First-principles data

With TPSS, we obtain for GaIn2Sc2N5 (space group R-3m) (remark: doubtful) a direction-averaged hole mass m_h (harmonic mean) of 0.657 m_e.
With r²SCAN, we obtain for NiRu2Mo (space group P-6m2) (6 GPa) a dilatation ΔV/V of -2.053 %.
With HSE12s, we obtain for Ni2Sn (space group Fd-3m) a calculated band gap of 0.0 eV.
With LAK, we obtain for zinc-blende CdS (space group F-43m) (-0.5% uniaxial strain along [001]) a strain energy per atom of 0.053 meV per atom and a σ (uniaxial, tension positive) of -0.107 GPa.
With PET-OMAD-S+D3(BJ) (machine-learned potential), we obtain for In6P2As3Sb (space group P-4m2) an elastic constant C44 of 33.54 GPa, a polycrystalline Poisson's ratio ν (Hill average) of 0.319, an empirically estimated Vickers hardness of 3.674 GPa, a speed of sound (longitudinal, polycrystalline) of 4.062 km/s, a polycrystalline transverse sound velocity of 2.093 km/s and a θ_D^el of 231.6 K.
Calculations on In4GaBP6 (space group C222) with GW (G₀W₀@r²SCAN) yield a calculated band gap of 1.4 eV.
With r²SCAN, we obtain for Y2SiAlC (space group P4/mmm) an E_form of -0.5 eV/atom.
With SevenNet-l3i5 (machine-learned potential), we obtain for Sc6O (space group P-31m) (-4.5% uniaxial strain along [0001], other dimensions held) a strain energy per atom of 21.96 meV per atom and a σ (uniaxial, tension positive) of -7.179 GPa.